{"compound": "α-cristobalite SiO2(101) with 4.9 single silanols per nm²", "system": "band of the antisymmetric Mo-Cl stretch of Cl bonded to Mo (one mode per cell) at the reacting site after the step O-H* + MoCl5 → O-MoCl4* + HCl, 1.6 nm² cell", "method": "r²SCAN+rVV10", "remark": "not checked against measurements; the product may have lower forms; less sure, as it couples to atoms that were held", "IR intensity per cell with the field normal to the surface [km/mol]": 1.1}